{"formula": "HF-treated Si(111) (starting termination of one H per top Si, uptake of 0.9 HF per nm²)", "case": "recoil ejection of SiF from the surface, kick along the outward normal to the group SiF as a whole, which has 3 Si-Si bonds to the surface and whose Si lies 1.63 Å below the highest atom, 1.15 nm² cell at 0 K", "xc": "r2SCAN+rVV10 on r2SCAN geometries", "remark": "the same calculation in r2SCAN missed its lab check on differences between elements' cohesive energies", "frozen-atom removal energy (to take neutral SiF far away with every atom frozen) [eV]": 6.74}